DFT results

rev-vdW-DF2 run on Ir(MeCp)(cod) adsorbed on Ir(211) precovered with 1.1 (MeCp) per nm², 1.82 nm² cell, cod: 1,5-cyclooctadiene (remark: an adsorbate's ring lies on the surface, and has nearly left its metal) finished: shortest Ir_ads–Ir_surf distance = 2.60 angstrom, shortest interfacial C–Ir bond, adsorbate C to surface Ir = 2.11 angstrom, longest C-C bond length in the adsorbate = 1.54 angstrom, longest Ir–C bond in the adsorbed species = 2.20 angstrom